Simulation summary

AlGa$_4$In$_2$ (space group Cmmm, #65) was studied in DFT-r2SCAN, where its nearest-neighbour Ga–Al distance equals 2.82 Å, its distance between nearest gallium atoms equals 2.90 Å and its distance between nearest indium atoms equals 3.02 Å.